Q: What does HLE16 give for Cd1 F6 Na2 Zn1 (space group Fm-3m) (remark: doubtful)?
A: The orientationally averaged effective hole mass (harmonic average) is 1.309 m_e.

Task: estimate the HSE12 result for Ni2MnFe (space group P4/mmm).
Answer: density of states within about 0.4 eV of the Fermi energy 0.288 states/eV per atom, spin polarization near the Fermi level -33.49 % and largest local spin magnetic moment μ<sub>spin</sub> 3.815 Bohr magnetons

Task: estimate the vdW-DF-cx result for Cd1 Cu3 Ti8 (space group C2/m) ([001] axis strained uniaxially by +1.2%).
Answer: density of states within about 0.4 eV of the Fermi energy 0.908 states/eV per atom

Task: estimate the DFT (PBEsol) result for Ag1 Dy1 Se2 (space group R-3m).
Answer: average volume per atom 22.8 Å3/atom